RPBE run on C at the coincidence interface of Ru(0001) with β-Si3N4(0001), one impurity atom per 1.58 nm², near-coincidence match of 25:3 surface cells, in-plane rotation 30°, misfit accommodated by straining Si3N4 2.6% and 2.6% (remark: the same calculation in r2SCAN missed its lab check; an idealized interface, with no sites tried inside the Si3N4; the fracture surfaces are metastable; includes a transfer of charge that parted faces wouldn't have) finished: Rice-Wang change in the work of separation per solute atom (negative if embrittling) (solute on the Si3N4 fracture surface) = 0.80 eV
HSE run on ordered ZnSe0.25S0.75 [No. 215], K interstitial, atomically ordered alloy, each species in equilibrium with its pure elemental phase (remark: a lower state may be missing; not checked against measurements) finished: formation energy with Fermi level in mid gap = 2.14 eV, most stable charge with Fermi level in mid gap = 1 e, formation energy with Fermi level at valence band top (charge +1) = 0.63 eV
PBEsol on rescaled r2SCAN geometries (VASP) run on aluminium nitride [No. 216], Ca_Al at the (111) intrinsic stacking fault, q = -1, with respect to the same defect in the bulk on the polar fault's low-energy side (remark: not checked against measurements; uncertain by about 0.02 eV from the potential step across the fault) finished: site energy (0.3 Å from the fault's middle towards the cation face, in hexagonal stacking) = 0.194 eV, site energy (2.2 Å from the fault's middle towards the anion face, in hexagonal stacking) = 0.059 eV, site energy (4.7 Å from the fault's middle towards the anion face, in cubic stacking) = -0.071 eV
GGA-PBEsol run on wurtzite GaN alloyed with Zn and Hf at 16.7% and 16.7% of the cation sites, respectively, biaxially strained (-2%) (0001) film, single Ga32Zn8Hf8N48 SQS, coherent polarization reversal through the layered hexagonal phase (remark: not checked against measurements) finished: switching barrier = 447.9 meV per formula unit, energy of the reversed state relative to the start, with the dopants left in place = -3.6 meV per formula unit, spontaneous polarization (half the charge switched along c) = 132.8 μC/cm²
r²SCAN run on amorphous InGaZnO4, O atom (bonded to 3 In and 1 Ga; 3.61 Å from the defect) at an O vacancy with one H 2.3 Å away (charge -1; as H on metal; the missing O was bonded to 3 In and 1 Ga; the metals nearest to the vacant site are In at 1.9 Å, In at 1.9 Å, Ga at 2.1 Å, In at 2.6 Å and Ga at 3.6 Å) (remark: such values missed their lab check; a learned potential made the glass; it may ionize in a larger cell; metals trap two of the electrons, and in HSE06 such forms are almost never as stable as charge +1) finished: quadrupole coupling C_Q of ¹⁷O = -2.53 MHz, field-gradient asymmetry η = 0.45
rev-vdW-DF2//r2SCAN+rVV10 run on amorphous Al2O3 slab with an areal density of 7.2 OH per nm², etch step *Al + *OH + HI(g) → *Al-I + H2O(g) (HI turning OH into H2O), surface unit cell of 1.11 nm² (remark: not checked against measurements; one patch of a glass that a learned potential made; other bonds change too; the surface is metastable, as it has a lower form) finished: reaction energy (from the separated reactants to the separated products) = 0.01 eV, reaction energy (from the separated reactants to the adsorbed products, before desorption) = -0.55 eV
r²SCAN run on non-crystalline In-Zn oxide of metal composition In:Zn = 5:1, O atom (bonded to 3 In; to 4 In and 1 Zn without the defect; 1.53 Å from the defect) at interstitial H (charge -1; as a hydroxyl; nearest metals Zn at 2.2 Å, In at 2.4 Å, In at 2.5 Å, In at 2.7 Å and In at 3.1 Å) (remark: such values missed their lab check; a learned potential made the glass; the structure isn't a minimum in HSE06; it may ionize in a larger cell; metals trap two of the electrons, and in HSE06 such forms are almost never as stable as charge +1; includes a lasting rearrangement of the glass) finished: quadrupole coupling C_Q of ¹⁷O = -1.38 MHz, field-gradient asymmetry η = 0.42
transition-state theory with Eckart tunneling on ωB97M-V//ωB97X-D3(BJ) run on the gas-phase insertion WH2Cp2 + GeH2 → WH(GeH3)Cp2 (remark: this method missed its lab check on rates; overstated, as the saddle lies below the reactants; may be far slower at low pressure) finished: log10 of the rate constant in cm³ molecule⁻¹ s⁻¹ (100 °C, high-pressure limit) = -11.1, log10 of the rate constant in cm³ molecule⁻¹ s⁻¹ (200 °C, high-pressure limit) = -11.7, log10 of the rate constant in cm³ molecule⁻¹ s⁻¹ (300 °C, high-pressure limit) = -12.1, log10 of the rate constant in cm³ molecule⁻¹ s⁻¹ (400 °C, high-pressure limit) = -12.4
HSE run on HfO2/SiO2/Si(001), Si atom (bonded to 3 O at 1.61 to 1.62 Å and 1 Si at 2.31 Å; bonded to the added O; 0.2 Å into the Si from the Si/SiO2 interface at the channel's upper face) at interstitial O (charge 0; 0.8 Å into the Si from the Si/SiO2 interface at the channel's upper face) in a stack (remark: one small model of the interface) finished: intrinsic-atomic-orbital (IAO) charge of Si (ground state) = 1.46 e
ωB97M-V//ωB97X-D3(BJ) run on gas-phase dissociative electron attachment e⁻ + HfCl4(NCMe) → HfCl3(NCMe)⁻ + Cl, NCMe: acetonitrile (remark: not checked against measurements) finished: thermochemical threshold energy at 0 K = 1.90 eV
rev-vdW-DF2 run on CO adsorbed on Al-terminated NiAl(100) (remark: this method missed its lab check) finished: adsorption energy (negative if bound) = -1.83 eV, formation energy (against CH4(g), H2O(g) and H2(g)) = 0.92 eV
ωB97M-V//ωB97X-D3(BJ) run on the gas-phase dissociation BMe2Ph⁺ → BMe2⁺ + Ph (remark: not checked against measurements) finished: dissociation energy at 0 K = 2.19 eV
CCSD(T)//ωB97X-D3(BJ) run on reaction of SiH2Cl2 with CH3SH to form SiHCl2SCH3 and H2 in the gas phase (remark: the same calculation in ωB97M-V missed its lab check on activation energies) finished: activation enthalpy at 298 K (from separated reactants, singlet path) = 184.0 kJ/mol
HSE run on rhombohedral lanthanum aluminum oxide [No. 167], substitutional Nb on the La site (remark: less sure for a partly filled d or f shell; r2SCAN misplaces the host's 4f levels; a charge may not be stable; the host's gap may be too narrow) finished: transition level above valence band (-1/-2) = 5.32 eV, transition level below conduction band (-1/-2) = 0.16 eV
rev-vdW-DF2 run on the reaction Al(N(CH3)2)Br* → AlBr* + N(CH3)2* on Al-terminated D023-ZrAl3(110) finished: Al-N distance in the transition state (breaking bond) = 3.10 Å, magnitude of the transition state's imaginary frequency (rigid slab) = 126 cm-1, net Bader charge on the adsorbate in the transition state = -0.98 e, zero-point correction to the forward barrier = -0.05 eV
r2SCAN+rVV10//rev-vdW-DF2 run on Mo(PhMe)2 adsorbed on Mo(110) precovered with 9.1 O per nm², 1.75 nm² surface supercell (remark: the same calculation in rev-vdW-DF2 missed its lab check on clean surfaces; includes a transfer of charge that depends on the cell, and is probably overstated; it binds differently on the clean surface) finished: change in adsorption energy from the clean surface (positive if weaker) = 0.47 eV
r2SCAN+rVV10 run on OH-terminated α-cristobalite SiO2(101) with 4.9 single Si-OH groups per nm², band of the rock of CH3 bonded to Si (the highest in wavenumber of 3 such; 3 modes per cell) at the reacting site before the step O-SiMe3* + AlMe2(OiPr) → O-AlMe(OiPr)* + SiMe4 (earlier: SiMe3(NMe2) binds at O-H and loses NMe2 as HNMe2), 1.6 nm² supercell (remark: such values missed their lab check in r2SCAN+rVV10) finished: harmonic wavenumber (intensity-weighted mean) = 857 cm-1, harmonic wavenumber with D in place of H = 753 cm-1
r2SCAN ΔSCF run on non-crystalline In–Ga–Zn oxide with [In]:[Ga]:[Zn] = 1:4:1, O atom (neighbours Ga at 1.87 Å (which has 4 O), Zn at 1.97 Å (4 O), Zn at 2.08 Å (4 O), Ga at 2.10 Å (5 O); 2.49 Å from the defect) at interstitial H (charge -1; as H on metal; nearest metals Ga at 1.7 Å, Zn at 1.8 Å, Ga at 2.8 Å, Ga at 3.0 Å and Ga at 3.1 Å) (remark: not checked against measurements; a learned potential made the glass; usually not the lowest form at this charge; without the cell's charged background, about 0.2 eV higher per unit of positive charge) finished: core-level O 1s binding-energy shift (relative to its element's mean in the defect-free film) = -0.19 eV
GGA-PBEsol run on a-Ru72Ta18N10, melt-quench model (remark: a learned potential made the glass) finished: density = 12.9 g/cm³
PBEsol on r2SCAN geometries run on Ag [Fm-3m], Ti on Ag's site at the coherent twin boundary on (111) (remark: not checked against measurements; this method finds another magnetic state) finished: segregation energy (on the site nearest the fault plane, negative if bound) = 0.042 eV, segregation energy (on the lowest site near the fault, negative if bound) = 0.007 eV
G0W0@ωB97X-D3(BJ)//ωB97X-D3(BJ) run on gaseous CF3SO3H, name: trifluoromethanesulfonic acid finished: binding energy of occupied level 1 (counted from the highest, with levels of like energy grouped) = 13.0 eV, binding energy of occupied level 2 (counted from the highest, with levels of like energy grouped) = 13.6 eV, binding energy of occupied level 3 (counted from the highest, with levels of like energy grouped) = 14.1 eV, binding energy of occupied level 4 (counted from the highest, with levels of like energy grouped) = 14.8 eV, binding energy of occupied level 5 (counted from the highest, with levels of like energy grouped) = 16.3 eV, binding energy of occupied level 6 (counted from the highest, with levels of like energy grouped) = 16.5 eV
r2SCAN+rVV10 run on Si22C22O33H66 model of organosilicate glass (SiCOH) with a methyl-to-silicon ratio of 1, one Kr atom, saddle point at a single cell's diffusion bottleneck, whose center is 1.96 Å from the closest atom of the guest-free glass, closest contact d(Kr–H) = 2.66 Å (remark: the glass is a bond-switching model) finished: Bader charge of Kr = 0.01 e, largest displacement of an atom of the glass = 1.61 Å, strain energy of the glass = 0.50 eV
PBEsol ΔSCF on r2SCAN+rVV10 geometries run on W(110), with half a layer of O in threefold hollows (2×1), Cl atom (in ClMoO2; bonded to Mo) of reacted MoO2Cl2 (split into ClMoO2 (on W) and Cl (on W)), coverage 0.88 per nm² (remark: not checked against measurements; other products may be lower) finished: core-level Cl 2p3/2 binding-energy shift (relative to Cl bonded to Mo in gaseous MoO2Cl2, after adding the adsorbate-free surface's work function) = -2.96 eV
optB86b-vdW on r2SCAN geometries run on ruthenium monoaluminide [No. 221], substitutional Cr on the Ru site (remark: not checked against measurements) finished: solution energy (against bulk Cr and bulk Ru) = 1.03 eV
r2SCAN+rVV10 run on Sb-doped rocksalt AlN with 8.33% of the cation sites substituted, fully relaxed Al44Sb4N48 supercell, one special quasi-random structure finished: effective coordination number of Al = 5.6, mean bond length of Al = 2.032 Å, effective coordination number of Sb = 5.4, mean bond length of Sb = 2.245 Å, effective coordination number of N = 5.5, mean bond length of N = 2.040 Å
DD-RSH-CAM run on ordered Mg0.75Cd0.25Te [No. 215], substitutional Hf on the Cd site, ordered alloy finished: highest stable charge = 2 e, lowest stable charge = 0.00 e
HSE run on rutile SnO2 [P42/mnm], As on O's site, charge +3, As relaxed off the site, like an interstitial beside a vacancy finished: distance from As to O (the 3rd nearest O among the neighbors of As and of its starting site) = 3.65 Å, stretching force constant between As and O (the 3rd nearest O among the neighbors of As and of its starting site) = -0.2 eV/Å²
harmonic transition-state theory on optB88-vdW//rev-vdW-DF2 run on surface reaction cyclo[CH2CH2CH2CHCH2CH2CHCH](ads) → cod(ads) + H(ads) on Pt(111), cod: 1,5-cyclooctadiene (remark: the same calculation in rev-vdW-DF2 missed its lab check on barriers) finished: log10 of the forward rate constant in s⁻¹ (200 °C) = 5.2, log10 of the forward rate constant in s⁻¹ (300 °C) = 6.7, log10 of the forward rate constant in s⁻¹ (400 °C) = 7.8, log10 of the backward rate constant in s⁻¹ (300 °C, per site at unit coverages) = 6.2
r2SCAN+rVV10 run on bilayer of ZrSSe (Se-Zr-S from the bottom) on ZrSSe (S-Zr-Se from the bottom) in AbC AcB stacking, stacking listed bottom to top, anions in uppercase (remark: not checked against measurements) finished: interlayer spacing between the facing atomic planes = 3.168 Å, electrostatic potential step (vacuum above minus below) = 71.2 mV, interlayer shear mode of rigid layers = 15.2 cm-1, interlayer breathing mode of rigid layers = 33.9 cm-1, mean electrostatic potential at the upper layer's atoms minus the lower's = 60.1 mV, electron transfer from the lower layer to the upper = -1.67 ×10¹² cm⁻²
rev-vdW-DF2 run on β-phase Si3N4 (0001) surface with areal densities of 6.0 OH/nm² and 6.0 NH/nm², band of the antisymmetric N-C stretch of CH3 bonded to N (3 modes per cell) at the reacting site after the step O-H* + Hf(NMe2)4 → O-Hf(NMe2)3* + HNMe2, 1.5 nm² supercell (remark: the product may have lower forms) finished: mean length of the stretching bonds = 1.455 Å
PBEsol ΔSCF on r2SCAN geometries run on Ti3AlC(001)/amorphous HfO2/Ti3AlC(001), O atom (bonded to 1 Ti at 2.00 Å and 2 Hf at 2.00 to 2.04 Å; 4.1 Å from the defect's centre; 2.0 Å into the amorphous HfO2 from the electrode's outer plane) at a C vacancy (2.0 Å into the electrode from the electrode's outer plane) in a stack (remark: atoms' shifts narrowly missed their lab check; one small model of the interface; the stack's own moments are left out; the shift's zero is unsure by a few tenths of an eV) finished: core-level O 1s binding-energy shift (relative to the mean line 3 to 5.5 Å from the metal in the amorphous HfO2 without the defect) = -0.52 eV, initial-state part of the O 1s shift (relative to the mean line 3 to 5.5 Å from the metal in the amorphous HfO2 without the defect) = -0.15 eV, final-state (screening) part of the O 1s shift (relative to the mean line 3 to 5.5 Å from the metal in the amorphous HfO2 without the defect) = -0.37 eV
r²SCAN run on amorphous In-Ga-Zn oxide (In:Ga:Zn = 1:1:2), O atom (bonded to 2 In and 1 Ga; 3.21 Å from the defect) at an O vacancy with one H 4.3 Å away (charge -1; as H on metal; the missing O was bonded to 2 In and 2 Zn; the metals nearest to the vacant site are In at 1.7 Å, Zn at 1.9 Å, Zn at 2.0 Å, Zn at 2.6 Å and Zn at 3.3 Å) (remark: such values missed their lab check; a learned potential made the glass; it may ionize in a larger cell; metals trap two of the electrons, and in HSE06 such forms are almost never as stable as charge +1; includes a lasting rearrangement of the glass) finished: quadrupole coupling C_Q of ¹⁷O = 3.18 MHz, field-gradient asymmetry η = 0.81